Calculated properties

r²SCAN+rVV10 predicts that Ge,Ce:Hf0.5Zr0.5O2, orthorhombic Pbcn, 3.12% Ge + 3.12% Ce on cation sites (fully relaxed Hf15Zr15GeCeO64 supercell, one special quasi-random structure) has an effective coordination number of Ge of 5.9, a mean bond length of Ge of 1.931 Å, an effective coordination number of Hf of 5.8, a mean bond length of Hf of 2.082 Å, an effective coordination number of Zr of 5.8 and a mean bond length of Zr of 2.095 Å.